Calculations on TlScMo2O8 in P-3m1 with r2SCAN meta-GGA yield a shear modulus μ of 19 GPa and an elastic modulus of 49 GPa.
With r2SCAN+U, we obtain for trigonal potassium nickel(IV) periodate in No. 149 a V/N of 14.3 A^3/atom.
With r2SCAN+rVV10, we obtain for monoclinic ordered Sb$_2$Te$_{1.5}$Se$_{1.5}$ in No. 11 a compression modulus of 25 GPa.
Calculations on Zr3TiO8 in I-42m with r2SCAN meta-GGA yield a V/N of 11.1 A^3/atom.
With HSE06 hybrid DFT, we obtain for orthorhombic Ho$_2$SeS$_2$ in No. 71 a V/N of 27.1 A^3/atom.
Calculations on Ag2GeS3 in Cc with full matrix elements in PBEsol, on HSE06's bands yield a mobility of electrons from a full-matrix-element calculation of 250 cm2/V·s.
Calculations on orthorhombic HgCd$_2$Te$_2$Se in No. 36 with r2SCAN+rVV10 yield a V/N of 32.6 A^3/atom.
With r2SCAN meta-GGA, we obtain for tetragonal Ta$_4$Fe$_4$Si$_7$ in No. 139 a net magnetization of 0.00 μB/atom.
Calculations on Bi2CdO4 in I41/amd with HSE06, of the electrons alone, at long wavelengths yield a linear birefringence of 0.054 and a refractive index of 2.055.
With a fit to the RPA's screening (on r2SCAN's bands), we obtain for hexagonal NaNbS$_2$ in No. 194 a reciprocal screening length of 1.30 Å⁻¹.
With r2SCANh, we obtain for orthorhombic RbNb$_3$O$_6$(TeO$_3$)$_2$ in No. 57 an E$_f$ of -2.28 eV/atom.
With r2SCAN meta-GGA, we obtain for orthorhombic YInS$_3$ in No. 19 a compression modulus of 77 GPa.
Calculations on orthorhombic Ti$_2$AlSi$_3$ in No. 38 (wavelength: 300, thickness: 10) with PBEsol, from the optical spectrum yield a free-carrier plasma frequency ω$_p$ of 3.32 eV.
With HSE06 hybrid DFT, we obtain for Nd2GaSe in Cmcm (remark: 4f levels left out) a calculated E$_g$ of 0.00 eV.
With r2SCAN meta-GGA, we obtain for ScCoSn in Pnma a V/N of 18.6 A^3/atom.
Calculations on a (103)-oriented tetragonal Y$_4$Ga$_2$O surface in No. 139 with r2SCAN meta-GGA yield a vacuum work function of 2.61 eV.